Simulation summary

At the learned potential, on a structure that it relaxed and DFT didn't level, the (0 0 1) surface plane of Zn2CrO4 in P4122 shows an adsorption energy of N by a learned potential, on a structure that it relaxed and DFT didn't of 2.44 eV.